* tetragonal polymorph of HfO2 (P42/nmc) with cerium replacing 6.25% of the host cations, on a (111) polar-phase template at -2% epitaxial strain, in its own energetically favored orientation, one Hf30Ce2O64 quasirandom configuration: HSE06 on r2SCAN+rVV10 geometries (remark: the same calculation in r2SCAN+rVV10 missed its lab check; the tetragonal cell is distorted, and is tetragonal only on average) energy relative to the polar orthorhombic Pca2_1 film 2.3 meV per formula unit
* CoSi (P2_13), free-standing 0.59 nm diameter [111] nanowire, 20 atoms per unit cell, composition Co10Si10: PBEsol on rescaled r2SCAN geometries (remark: a lower magnetic state may have been missed) density of states at the Fermi level 1.25 states/(eV atom)
* gas-phase reaction LaFCl2 → LaCl2 + F: CCSD(T)//PBE0-D3(BJ) (remark: not checked against measurements) ΔH_diss(298 K) of the bond 654.5 kJ/mol
* InGaZnO4 (P2/m), Sn on Ga's site next to interstitial O, Ga and Zn ordered in rows, charge 0, spin 1/2, about C1 symmetry, nucleus: In with 6 O at 2.14 to 2.22 Å, 4.04 Å from the atom with the most spin: DD-PBE0 on HSE06 geometries (remark: this charge is never the stable one) C_Q(¹¹⁵In) 161 MHz, spin density integrated over the atom's Voronoi cell 0.001 electrons
* bare C54-TiSi2(001), C atom (bonded to H and 2 C; one of 2 alike) of intact adsorbed MgCp2, coverage 0.64 per nm²: PBEsol ΔSCF on r2SCAN+rVV10 geometries (remark: not checked against measurements; the thin slab distorts; the surface is metastable, as it has a lower form; partly dissociated, with a bond stretched by over 18%) core-level C 1s binding-energy shift (relative to C bonded to H, 2 C and Mg in gaseous MgCp2, after adding the adsorbate-free surface's work function) -1.92 eV
* one Ag atom on free-standing pristine graphene sheet under 4% biaxial tension: r2SCAN+rVV10 (remark: this method missed its lab check) depth of the deepest binding site below the free-atom energy (positive if bound) 0.31 eV, transition-state energy relative to the isolated atom, for passage through the sheet 9.49 eV, most favourable site energy per Ag atom relative to bulk Ag 2.86 eV, E_TS for penetration vs. bulk Ag 12.66 eV
* dissociation of SiF2ClBr into SiF2Cl and Br in the gas phase: PBE0-D3(BJ)//ωB97X-D3(BJ) (remark: not checked against measurements) BDE at 0 K 4.06 eV
* Al(CH3CH(CH2)CH3)F2 adsorbed on Al/Ir-terminated IrAl(110): detailed balance with unit sticking on RPBE//rev-vdW-DF2 (remark: the same calculation in rev-vdW-DF2 missed its lab check on binding energies) desorption rate constant at 200 °C, log10(k/s⁻¹) 6.6, desorption rate constant at 300 °C, log10(k/s⁻¹) 8.6, desorption rate constant at 400 °C, log10(k/s⁻¹) 10.0
* the reaction Co(CH3CH(CH3)NC(CH2)NCH(CH3)CH3)(iPr-amd)* → Co(iPr-amd)* + CH3CH(CH3)NC(CH2)NCH(CH3)CH3* on Si-terminated CoSi2(111), iPr-amd: N,N'-diisopropylacetamidinate: rev-vdW-DF2 (remark: this method puts whole depositions too far uphill) reaction energy with each species adsorbed separately -1.75 eV
* gaseous ZnH(NEt2), name: (diethylamido)hydridozinc: r2SCAN-D4//ωB97X-D3(BJ) (remark: not checked against measurements) VIE 7.39 eV, adiabatic ionisation energy 7.21 eV
* reaction of [MoO2(C6H5O2)(OH)(H2O)] with C6H6O2 in water to give [MoO2(C6H5O2)2] and 2 H2O, ligand, in any protonation state: catecholate: r2SCAN-D4/SMD//B3LYP-D4 with 12 explicit outer waters (remark: not checked against measurements, and ωB97M-V/SMD's mean absolute error on binding constants is 1.8 log units) log_10 K (25 °C) -1.3
* the reaction cyclo[C(CH3)(SiH)CHCHCHCH]* → (MeCp)* + SiH* on Si-terminated PtSi(011) (axes b < a < c): rev-vdW-DF2 (remark: not checked against measurements) reaction energy with each species adsorbed separately 0.13 eV